DFT results

Si on Ga's site with added H near the interface of Si3N4 on the polar faces of GaN, 0.8 Å into the GaN from interface 1, the Ga face, (0001), of GaN against Si3N4
functional: r2SCAN
remark: one site in one model; a metastable level in HSE06; the same calculation in HSE06 missed its lab check
thermodynamic charge-state transition energy (+1/0) from the valence band top of GaN: 0.91 eV

N vacancy with added H near the SiO2/GaN(1-100) interface, 0.5 Å from interface 1 on the GaN side
functional: TASK
remark: one site in one model; includes a wider rearrangement of the stack; its depth differs with its charge; the same calculation in HSE06 missed its lab check
thermodynamic charge-state transition energy (+2/+1) from the valence band top of GaN: 1.92 eV
thermodynamic charge-state transition energy (+1/0) from the valence band top of GaN: 1.52 eV